kesterite-type Cu2ZnSnS4, gold atom occupying a tin lattice site, on 1 of 4 sublattice sites
functional: DFT (r2SCAN)
a: 5.416 Å
unit-cell parameter c: 10.72 Å
⟨d⟩ from the doped site to its 4 NNs: 2.426 Å
change in average atomic volume: -0.896 %

Na2CdGeSe4 (I-4), antimony atom occupying a germanium lattice site, on 1 of 4 sublattice sites
functional: DD-r2SCANH
calculated ε(lowest unoccupied) − ε(highest occupied): 1.196 eV
cell spin magnetic moment: 1 μ_B
largest local spin magnetic moment μ_spin: 0.162 μ_B

Ni3Ge (P6_3/mmc), neutral germanium antisite on the nickel site, calculated in a cell of 24 atoms
functional: DFT (r2SCAN)
electronic density of states near the Fermi level (within about 0.4 eV): 0.627 states/eV per atom

Ta2Mo2Si2BC5 (P3m1), far pair
functional: HSE12s
electronic density of states near the Fermi level (within about 0.4 eV): 0.354 states/eV per atom

Ra2HgAs2 (P4/mbm)
functional: OFR2
electronic density of states near the Fermi level (within about 0.4 eV): 0.471 states/eV per atom

Ta2V2C3 (C2/m), (001) surface, 14.9 Å film
functional: OFR2
work function: 3.75 eV

EuIr2Si2(100) slab (I4/mmm), slab thickness = 8.1 Å
functional: hybrid DFT (HSE06)
magnetic moment: 1.37 μ_B/atom

Ga6As3P2Sb (Cm)
functional: hybrid DFT (HSE06)
E_f: -0.27 eV atom⁻¹

CaAg2ZnF8 (C2/m)
functional: DFT (PBEsol)
Debye temperature derived from elastic moduli: 277.9 K

BaCaCdSb2 (Cmc2_1), neutral antimony antisite on the cadmium site, calculated in a cell of 30 atoms
functional: BLYP
remark: doubtful: the moment doesn't fit the electron count, so bands are partly filled on this k-mesh
calculated largest energy gap near the Fermi level: 0.221 eV
calculated ε(lowest unoccupied) − ε(highest occupied): 0.000 eV

MAB phase Mo2AlB2 (Cmmm)
functional: vdW-DF
calculated band gap E_g: 0.00 eV

Ru3Co (P63/mmc), (10-10) surface, 9.1 Å film
functional: vdW-DF-C09
surface energy γ: 3.64 J/m²

MgHf2In3 (Cmmm), Li substituting for Mg, 1 in 6
functional: hybrid DFT (HSE06)
ΔE_sub: -0.17 eV

Ba2Au6ZnGa (R-3m), Cd substituting for Ga, 1 in 4
functional: r2SCAN+SOC
remark: doubtful: it includes the strain energy of another functional's geometry
ΔE_sub: 0.96 eV

SrYPt2P2 (P-3m1)
functional: PBEsol+D3(BJ)-ATM
electronic density of states near the Fermi level (within about 0.4 eV): 0.347 states/eV per atom

PdNi4 (C2/m)
functional: DFT (PBEsol)
electronic density of states near the Fermi level (within about 0.2 eV): 1.662 states/eV per atom
spin polarization around the Fermi energy: -80.01 %
largest local spin magnetic moment μ_spin: 0.669 μ_B